Computed values

LDA run on SrInAl2Sb in P3m1, (11-20) surface, 6.8 Å film (remark: doubtful: it includes the strain energy of another functional's geometry) finished: γ_surf = 0.65 J/m2
PBE0@PBE run on LaBN2 in P-1 finished: calculated largest E_g near the Fermi energy = 4.152 eV, calculated ε(lowest unoccupied) − ε(highest occupied) = 4.152 eV
WC run on Ta4MnS8 in P63/mmc, neutral Mn on the Ta site (site 2 of 2), 26-atom cell, from the pure elements (remark: doubtful: it includes the strain energy of another functional's geometry) finished: defect formation energy = 2.04 eV
HSEsol run on scacchite (manganous chloride), two-dimensional crystal, 3 layers (remark: not the ground state) finished: calculated E_gap = 4.39 eV